First-principles data

Q: What does r²SCAN give for a Zn atom (bonded to 5 O; 2.46 Å from the defect) at interstitial H (charge -1; as a hydroxyl; nearest metals Zn at 2.5 Å, Ga at 2.7 Å, Zn at 2.7 Å, In at 2.8 Å and Zn at 2.8 Å) in amorphous InGaZnO4 (remark: not checked against measurements; a learned potential made the glass; metals trap two of the electrons, and in HSE06 such forms are almost never as stable as charge +1; includes a lasting rearrangement of the glass; without the cell's charged background, about 0.2 eV higher per unit of positive charge; with the core hole its sign may differ)?
A: The initial-state Zn 1s binding energy relative to the average for zinc in the defect-free film is -0.17 eV and the initial-state ΔBE(Zn 1s) vs. the same atom without the defect is 0.03 eV.

Q: What does r²SCAN give for a Zn atom (with a share of the trapped electrons; neighbours O at 1.95, 1.97 and 2.10 Å; nearest metal Zn at 2.37 Å; 2.16 Å from the defect) at interstitial H (charge -1; as a hydroxyl; nearest metals Zn at 2.0 Å, Zn at 2.2 Å, Zn at 2.6 Å, In at 2.6 Å and Zn at 2.7 Å) in amorphous indium zinc oxide with an atomic In:Zn ratio of 1:3 (remark: not checked against measurements; a learned potential made the glass; it may ionize in a larger cell; metals trap two of the electrons, and in HSE06 such forms are almost never as stable as charge +1; without the cell's charged background, about 0.2 eV higher per unit of positive charge; with the core hole its sign may differ)?
A: The initial-state Zn 1s binding energy relative to the average for zinc in the defect-free film is 0.40 eV and the initial-state ΔBE(Zn 1s) vs. the same atom without the defect is 0.12 eV.

Q: What does r²SCAN give for a Zn atom (neighbours O at 1.88, 2.00, 2.03 and 2.03 Å; nearest metal Zn at 2.74 Å) in a-In–Ga–Zn–O with cation ratio In:Ga:Zn = 4:2:3 (undefected host, quenched structure no. 2) (remark: not checked against measurements; a learned potential made the glass)?
A: The initial-state Zn 1s binding energy relative to the average for zinc in the defect-free film is 0.24 eV.

Q: What does r²SCAN give for a Zn atom (bonded to 2 O and 1 H; to 4 O without the defect; 1.64 Å from the defect) at interstitial H (charge -1; as H on metal; nearest metals Zn at 1.6 Å, Zn at 1.6 Å, Zn at 2.6 Å, Zn at 2.8 Å and Zn at 3.5 Å) in amorphous gallium zinc oxide with an atomic Ga:Zn ratio of 1:2 (remark: not checked against measurements; a learned potential made the glass; usually not the lowest form at this charge; includes a lasting rearrangement of the glass; without the cell's charged background, about 0.2 eV higher per unit of positive charge; with the core hole its sign may differ)?
A: The initial-state Zn 1s binding energy relative to the average for zinc in the defect-free film is 0.85 eV and the initial-state ΔBE(Zn 1s) vs. the same atom without the defect is 0.52 eV.

Task: estimate the r²SCAN result for a Zn atom (bonded to 4 O; 2.64 Å from the defect) at interstitial H (charge +1; as a hydroxyl; nearest metals Zn at 2.4 Å, Zn at 2.5 Å, Zn at 2.5 Å, Zn at 2.6 Å and Ga at 2.8 Å) in amorphous In-Ga-Zn oxide (In:Ga:Zn = 1:3:6) (remark: not checked against measurements; a learned potential made the glass; without the cell's charged background, about 0.2 eV higher per unit of positive charge; with the core hole its sign may differ).
Answer: initial-state Zn 1s binding energy relative to the average for zinc in the defect-free film 0.24 eV and initial-state ΔBE(Zn 1s) vs. the same atom without the defect 0.52 eV

Task: estimate the r²SCAN result for a Zn atom (bonded to 4 O; 2.43 Å from the defect) at interstitial H (charge -1; as H on metal; nearest metals Zn at 1.7 Å, Zn at 1.8 Å, Zn at 2.4 Å, Zn at 2.6 Å and Zn at 2.6 Å) in a-In–Ga–Zn–O with cation ratio In:Ga:Zn = 1:1:4 (remark: not checked against measurements; a learned potential made the glass; usually not the lowest form at this charge; without the cell's charged background, about 0.2 eV higher per unit of positive charge; with the core hole its sign may differ).
Answer: initial-state Zn 1s binding energy relative to the average for zinc in the defect-free film -0.34 eV and initial-state ΔBE(Zn 1s) vs. the same atom without the defect -0.14 eV

Q: What does r²SCAN give for a Zn atom (neighbours O at 1.96, 1.97, 1.97 and 1.98 Å; nearest metal In at 2.94 Å; 2.2 Å from the defect) at an O vacancy (charge +2; the missing O was bonded to 2 In and 1 Zn; nearest metals In at 2.1 Å, Zn at 2.2 Å, In at 2.3 Å, Zn at 2.9 Å and In at 2.9 Å) in amorphous indium zinc oxide with an atomic In:Zn ratio of 1:1 (remark: not checked against measurements; a learned potential made the glass; without the cell's charged background, about 0.2 eV higher per unit of positive charge; with the core hole its sign may differ)?
A: The initial-state Zn 1s binding energy relative to the average for zinc in the defect-free film is 0.33 eV and the initial-state ΔBE(Zn 1s) vs. the same atom without the defect is 0.58 eV.

Task: estimate the r²SCAN result for a Zn atom (bonded to 4 O; 3.29 Å from the defect) at interstitial H (charge -1; as a hydroxyl; nearest metals Zn at 2.2 Å, In at 2.4 Å, In at 2.6 Å, In at 2.7 Å and Ga at 3.0 Å) in a-In–Ga–Zn–O with cation ratio In:Ga:Zn = 3:1:2 (remark: not checked against measurements; a learned potential made the glass; metals trap two of the electrons, and in HSE06 such forms are almost never as stable as charge +1; without the cell's charged background, about 0.2 eV higher per unit of positive charge; with the core hole its sign may differ).
Answer: initial-state Zn 1s binding energy relative to the average for zinc in the defect-free film 0.02 eV and initial-state ΔBE(Zn 1s) vs. the same atom without the defect 0.21 eV